Within r²SCAN ΔSCF, an In atom (neighbours O at 2.06, 2.09, 2.20 and 2.28 Å; H at 1.78 Å; nearest metal Ga at 3.04 Å; 1.78 Å from the defect) at an O vacancy with one H 3.9 Å away (charge -1; as H on metal; the missing O was bonded to 1 In and 2 Ga; the metals nearest to the vacant site are In at 1.4 Å, Ga at 1.7 Å, Zn at 2.2 Å, Ga at 2.8 Å and Zn at 3.6 Å) in In-Ga-Zn oxide (amorphous, 1:2:1 metal atomic ratio) (remark: not checked against measurements; a learned potential made the glass; metals trap two of the electrons, and in HSE06 such forms are almost never as stable as charge +1; without the cell's charged background, about 0.2 eV higher per unit of positive charge) is found to have an In 3d core-level shift (CLS) from the mean In binding energy in the pristine film of 0.02 eV.
Within HSE06 ΔSCF on r²SCAN geometries, an In atom (with a share of the trapped electrons; neighbours O at 2.18, 2.18 and 2.45 Å; nearest metal Zn at 2.77 Å; 3.02 Å from the defect) at interstitial H (charge -1; as a hydroxyl; nearest metals Zn at 2.3 Å, Ga at 2.5 Å, In at 2.7 Å, In at 3.0 Å and Ga at 3.1 Å) in amorphous In-Ga-Zn oxide (In:Ga:Zn = 2:3:1) (remark: not checked against measurements; a learned potential made the glass; it may ionize in a larger cell; metals trap two of the electrons, and in HSE06 such forms are almost never as stable as charge +1; includes a lasting rearrangement of the glass; without the cell's charged background, about 0.2 eV higher per unit of positive charge) is found to have an In 3d core-level shift (CLS) from the mean In binding energy in the pristine film of -0.94 eV.
An In atom (bonded to 4 O at 2.07 to 2.25 Å; 2.3 Å from the defect's centre; 5.9 Å into the amorphous InGaZnO4 from the other interface) at an O vacancy (charge +2; 6.4 Å into the amorphous InGaZnO4 from the interface) in a stack of non-crystalline Al2O3 layer over a non-crystalline InGaZnO4 underlayer was studied in HSE06 ΔSCF (remark: atoms' shifts narrowly missed their lab check; one small model of the interface; includes a wider rearrangement of the stack; atoms move off their sites; the defect has rebonded away from its first site), where its XPS binding-energy shift of In 3d from the same atom's defect-free value equals 0.93 eV.
An In atom (neighbours O at 2.14, 2.15, 2.17, 2.21 and 2.21 Å; H at 1.87 Å; nearest metal Ga at 3.08 Å; 1.87 Å from the defect) at an O vacancy holding one H (charge +1; as H on metal; the missing O was bonded to 2 In and 1 Ga; nearest metals In at 1.9 Å, In at 2.1 Å, Ga at 2.7 Å, Ga at 3.1 Å and Ga at 3.4 Å) in In-Ga-Zn oxide (amorphous, 3:2:1 metal atomic ratio) was studied in r²SCAN ΔSCF (remark: not checked against measurements; a learned potential made the glass; without the cell's charged background, about 0.2 eV higher per unit of positive charge), where its In 3d core-level shift (CLS) from the mean In binding energy in the pristine film equals -0.13 eV.
Within HSE06 ΔSCF on r²SCAN geometries, an In atom (neighbours O at 2.09, 2.10, 2.13, 2.14, 2.26 and 2.28 Å; nearest metal Ga at 2.99 Å) in amorphous ternary oxide containing indium and gallium in a mole ratio of 1 to 1 (defect-free, melt-quenched sample 5) (remark: not checked against measurements; a learned potential made the glass) is found to have an In 3d core-level shift (CLS) from the mean In binding energy in the pristine film of -0.75 eV.
Within r²SCAN ΔSCF on HSE06 geometries, an In atom (bonded to 6 O at 2.04 to 2.25 Å; 2.6 Å from the defect's centre; 2.0 Å into the amorphous InGaZn4O7 from the interface) at interstitial H (charge +1; 2.1 Å into the amorphous InGaZn4O7 from the interface) in a stack of non-crystalline Al2O3 layer over a non-crystalline InGaZn4O7 underlayer (remark: atoms' shifts narrowly missed their lab check; one small model of the interface) is found to have an In 3d CLS vs. mean BE inside defect-free a-InGaZn4O7 of 0.19 eV.
Within LAK ΔSCF on r²SCAN geometries, an In atom (with a share of the trapped electrons; neighbours O at 2.14, 2.16 and 2.26 Å; nearest metal Zn at 2.56 Å; 3.63 Å from the defect) at interstitial H (charge -1; as a hydroxyl; nearest metals Zn at 2.3 Å, Zn at 2.4 Å, Ga at 2.6 Å, Zn at 2.6 Å and In at 3.0 Å) in amorphous In-Ga-Zn oxide (In:Ga:Zn = 1:3:6) (remark: not checked against measurements; a learned potential made the glass; metals trap two of the electrons, and in HSE06 such forms are almost never as stable as charge +1; includes a lasting rearrangement of the glass; without the cell's charged background, about 0.2 eV higher per unit of positive charge) is found to have an In 3d core-level shift (CLS) from the mean In binding energy in the pristine film of -0.11 eV.
A metal with a share of the trapped electrons at an O vacancy holding one H (charge -1; with two electrons trapped on metals) in In-Ga-Zn oxide (amorphous, 2:1:1 metal atomic ratio) was studied in LAK ΔSCF on r²SCAN geometries (remark: not checked against measurements; a learned potential made the glass; without the cell's charged background, about 0.2 eV higher per unit of positive charge; most sites may ionize in a larger cell; some sites aren't minima in HSE06; some sites include a lasting rearrangement of the glass; most sites are probably less stable than at charge +1), where its In 3d XPS binding-energy shift from the element's average in the defect-free film (lowest of 33 sites occupied by In) equals -0.83 eV, its In 3d binding energy minus its mean over In atoms in the defect-free film, highest of 33 sites where the atom in question is In equals 0.03 eV, its In 3d core-level shift (CLS) averaged over the 8 sites with 3 O as bonded neighbours and referenced to the mean In binding energy in the defect-free film equals -0.51 eV, its In 3d core-level shift (CLS) averaged over the 14 sites with 4 O as bonded neighbours and referenced to the mean In binding energy in the defect-free film equals -0.47 eV, its ΔEB(In 3d) averaged over the 3 sites with a first coordination shell of 4 O and 1 H, measured from the mean In value in the film without defects equals -0.34 eV and its In 3d core-level shift (CLS) averaged over the 5 sites with 5 O as bonded neighbours and referenced to the mean In binding energy in the defect-free film equals -0.63 eV.